When cubic NbRe (Pm-3m) is calculated with phonons alone in PBEsol, at 300 K, with spin-orbit coupling, the resistivity due to phonon scattering at 300 K, calculated with spin-orbit interaction is 4.70 μΩ·cm and the electron λ_mfp (300 K, with SOC) is 37.6 nm.

When tetragonal niobyl phosphate (temperature: 600) is calculated with Boltzmann equation in PET-MAD, on a structure that the potential relaxed and DFT didn't, the relative coherence contribution to the lattice thermal conductivity at 600 K (BTE, machine-learned potential) is 11 %, the relative weight of the four-phonon channel in the scattering of phonons that carry heat, from MLIP-based Boltzmann transport at 600 K is 24 % and the phonon mean free path at which the normalized cumulative κL reaches 0.5 (BTE with an MLFF, T = 600 K) is 5.9 nm.